Simulation summary

With PBEsol, we obtain for Ti3Ru2Cu [P4/mmm, No. 123] a formation energy of -0.52 eV/atom.

Calculations on Pb substituting for Cd in zinc-blende CdSe [F-43m] (1 in 16) with LDA (remark: doubtful: it includes the strain energy of another functional's geometry) yield a substitution energy of 0.89 eV.

With HSE06, we obtain for the (110) facet of MgRhCuSn [F-43m, No. 216] (thickness t = 11.1 Å) a density of states within about 0.2 eV of the Fermi level of 0.323 states/eV per atom.

With PBEsol+DMFT, we obtain for Ba3RuCu2O9 [P-3m1, No. 164] a largest lasting moment of a d shell in the paramagnet of 1.304 μB and a largest instantaneous moment of a d shell of 2.027 μB.